{"formula": "Ge(111):H (1 H per top Ge)", "case": "etch step (*Ge)SiH2F → *GeF + SiH2(g) (SiH2 leaving), A_cell = 1.25 nm²", "xc": "r2SCAN+rVV10", "remark": "other bonds change too", "change in outward dipole moment per cell after the reaction step and removal of any gaseous product, relative to the surface before the step [e Å]": -0.14}
{"formula": "fluorinated wurtzite ZnO(0001), with 5.6 bridging F per nm²", "case": "etch step *ZnF2 + HF(g) → *ZnF2-F + H (on 1 O), where F is shared with Zn and Zn (HF splitting its H-F bond), 1.08 nm² cell", "xc": "r2SCAN+rVV10", "remark": "the polar slab has an unscreened field", "change in outward dipole moment per cell after the reaction step and removal of any gaseous product, relative to the surface before the step [e Å]": -0.06}
{"formula": "bare Si(100), with buckled dimers (p(2×2))", "case": "reaction SiMe3(NHSiMe3) → SiMe3* + NHSiMe3* (dissociative adsorption), 1.18 nm² cell", "xc": "r2SCAN+rVV10", "surface-normal dipole of the simulation cell at the TS minus that of the surface before reaction (positive outwards) [e Å]": 0.67, "q_Hirshfeld(reacting N) at the TS [e]": -0.23, "change in the cell's outward dipole with the products adsorbed, from the surface before the step [e Å]": 0.51}
{"formula": "bare monoclinic ZrO₂(-111)", "case": "reaction InMe3 → InMe2* + Me* (dissociative adsorption), A_cell = 1.33 nm²", "xc": "r2SCAN+rVV10", "remark": "the saddle may be that of another motion", "surface-normal dipole of the simulation cell at the TS minus that of the surface before reaction (positive outwards) [e Å]": 0.29}
{"formula": "(0001) surface of α-Al₂O₃, hydroxylated with 15.3 bridging OH per nm²", "case": "reaction O-SiHCl2* + H2O → O-SiHCl(OH)* + HCl (co-reactant's ligand exchange; following O-H* + SiHCl3 → O-SiHCl2* + HCl; the grafted Si is bonded to one O of the surface), A_cell = 1.37 nm²", "xc": "r2SCAN+rVV10", "change in outward dipole moment per cell from the pre-reaction to the post-reaction surface (any gaseous product removed) [e Å]": -0.08}
{"formula": "α-cristobalite SiO2(101) with 4.9 single silanols per nm²", "case": "etch step (*O)SiF3 + H2O(g) + H2O(g) → *OH + H2O(g) + SiF3(OH)(g) (H2O breaking the last Si-O back bond, with a second H2O as the proton's relay; once the site has reacted with 2 HF), 1.63 nm² cell", "xc": "r2SCAN+rVV10", "change in outward dipole moment per cell after the reaction step and removal of any gaseous product, relative to the surface before the step [e Å]": 0.10}
{"formula": "amorphous Si₂N₂O terminated with 1.7 NH₂, 3.4 OH and 3.4 NH groups per nm²", "case": "etch step (*N)(*O)2Si(NH2) + HCl(g) → (*O)2SiCl(NH2) + *NH (HCl breaking the Si-N back bond), cleavage of the 1.72 Å bond of the Si initially coordinated by O at 1.63 and 1.64 Å and N at 1.71 and 1.72 Å, cell area 1.18 nm²", "xc": "r2SCAN+rVV10", "remark": "its edge-sharing tetrahedra may be unusually reactive; one patch of a glass that a learned potential made; one site of one small amorphous model; the surface is metastable, as it has a lower form", "change in outward dipole moment per cell from the initial surface to the adsorbed products [e Å]": -0.03}
{"formula": "H-covered AlN(000-1)", "case": "reaction InCH3(g) + H* → InH(CH3)* (insertion in a surface bond) at a surface N atom, H on three top atoms in four, 1.00 nm² cell", "xc": "r2SCAN+rVV10", "surface-normal dipole of the simulation cell at the TS minus that of the surface before reaction (positive outwards) [e Å]": -0.06, "change in the cell's outward dipole with the products adsorbed, from the surface before the step [e Å]": -0.27}